First-principles data

At the r2SCAN+U level, MnO(SO4) (space group Pnma) shows a calculated least direct gap of 0.88 eV. At the HSE06 level, chalcopyrite MgGeAs2 shows a calculated least direct gap of 1.51 eV and a calculated band gap with spin-orbit coupling of 1.46 eV. According to HSE06, Mg2BN2Br (space group C2/c) has a calculated least direct gap of 5.09 eV and a calculated band gap with spin-orbit coupling of 4.61 eV. According to r2SCAN, Na3OsO5 (space group P3_121) has a calculated least direct gap of 0.73 eV and a calculated band gap with spin-orbit coupling of 0.65 eV. According to r2SCAN+rVV10, C7H10N2O6 (space group C2/c) has a calculated least direct gap of 5.18 eV. At the HSE06 level, CeCrTiO6 (space group P4_2nm) shows a calculated least direct gap of 1.70 eV. At the HSE06 level, AgCN (space group R3m) shows a calculated least direct gap of 4.67 eV and a calculated band gap with spin-orbit coupling of 4.08 eV. According to HSE06, CaBi3O(PO4)3 (space group P2_1/m) has a calculated least direct gap of 3.30 eV, a calculated band gap with spin-orbit coupling of 2.87 eV and a calculated least direct gap with spin-orbit coupling of 2.92 eV.